First-principles data

r2SCAN gives Cs₄H₅Se₃O₁₆As [No. 4] an average volume per atom of 16.9 Å^3/atom. r2SCAN predicts that Ni5Ga [Cmmm] has an average volume per atom of 10.9 Å^3/atom.